Simulation summary

r2SCAN with HSE06 band edges gives Li$_\text{Sr}$ in monoclinic Sr$_2$Bi$_2$O$_2$Se$_3$ (C2/m) a transition level above valence band (0/-1) of 0.01 eV and a transition level below conduction band (0/-1) of 1.68 eV.
HSE06 predicts that Si on As's site in chalcopyrite MgSiAs2 (I-42d) has a transition level above valence band (+1/0) of 0.24 eV, a transition level below conduction band (+1/0) of 1.57 eV, a transition level above valence band (0/-1) of 0.82 eV and a transition level below conduction band (0/-1) of 0.99 eV.
r2SCAN+U gives a random mixed crystal of (V$_x$In$_{1-x}$)$_2$O$_3$ (x = 0.625) (C2/c) an energy of formation of -2.24 eV/atom.
HSE06 predicts that the (100) surface of BiF5 (I4/m) (ending in F over F, from the bulk band edges) has an electron affinity of 8.09 eV.